At the r2SCAN level, a neutral Na vacancy (site 1 of 2) in Na3LaCl6 (R-3) (30-atom cell) shows a mean outward shift of the defect site's first shell of neighbours of 0.080 Å and a largest shift of a host atom of 0.081 Å.

At the PBEsol level, TaSn(001) surface (P213) (8.1-Å-thick slab) shows a density of states within about 0.2 eV of the Fermi level of 0.573 states/eV per atom.